Task: estimate the LDA result for manganese tetraboride (Immm) (AFM stacking of FM (110) layers) (remark: doubtful: it includes the strain energy of another functional's geometry).
Answer: total energy relative to the ferromagnetically initialized calculation 16.62 meV per Mn atom